Pd2Si in P-62m, dilute Mo solute | DFT-r2SCAN (remark: it replaces Pd) | heat of solution at saturation 1.27 eV | change of volume 1.7 Å³ per solute atom
Cd0.875Zn0.125GeP2 in I-42d, no. 122, disordered solid solution | DFT-HSE06 | gaps to the conduction edge at other points (zone-boundary point k = (0.5, 0.5, 0)) 1.94 eV | gaps to the conduction edge at other points (near k = (0.14, 0, 1)) 2.06 eV
YAM (Al2Y4O9), interstitial yttrium | DFT-HSE06 | transition level above valence band (0/-1) 5.54 eV | transition level below conduction band (0/-1) 0.58 eV | transition level above valence band (-1/-3) 6.12 eV | transition level below conduction band (-1/-3) 0.01 eV
IrSbP in P21/c, (001) surface, ending in Sb over P, from the bulk band edges | DFT-r2SCAN | electron affinity 3.99 eV
BaCaTe4 in P4/nbm, Sb on Te's site, in the growth that favours it most | r2SCAN+rVV10 with HSE06 band edges | formation energy with Fermi level at valence band top (charge 0) 1.53 eV | formation energy with Fermi level at valence band top (charge -1) 1.56 eV
TiS in P-6m2, dilute Mn solute | DFT-r2SCAN (remark: it replaces Ti) | heat of solution at saturation 1.00 eV | change of volume 2.0 Å³ per solute atom | solute moment 3.7 μB
HfEr2S5 in Pnma, no. 62, vacancy on the erbium sublattice | r2SCAN with HSE06 band edges | zero phonon line (hole capture at charge 0) 1.14 eV | relaxation energy (hole capture at charge 0) 1.00 eV | mean phonon energy (hole capture at charge 0) 16 meV | lower bound on the Huang Rhys factor (hole capture at charge 0) 61.0 | classical barrier to nonradiative capture (hole capture at charge 0) 0.01 eV
CrSr2N3 in P-1, no. 2, vacancy on the nitrogen sublattice, Wyckoff position 2i (0.4, 0.84, 0.91), at the chemical potential limit that most favours the defect | r2SCAN with HSE06 band edges | formation energy with Fermi level at valence band top (charge +1) -0.37 eV | formation energy with Fermi level at valence band top (charge 0) 0.89 eV
CoBF5 in C2/c, no. 15, (001) surface, terminated by a half-occupied layer of Co, with F beneath | r2SCAN+U | calculated gap at face 3.62 eV
Sr3TeS2 in Immm, no. 71, fluorine substituting for tellurium | r2SCAN+rVV10 with HSE06 band edges | unpaired electrons (charge +1) 0.00 | unpaired electrons (charge 0) 1
InPS4 in I-4, no. 82, (100) surface, S-terminated, with S and InP beneath | DFT-r2SCAN | surface energy 0.32 J/m2
Sn2S3O12 in P-1, no. 2, hydrogen interstitial | DFT-HSE06 (remark: further charges may be stable) | transition level above valence band (+1/-1) 2.68 eV | transition level below conduction band (+1/-1) 1.94 eV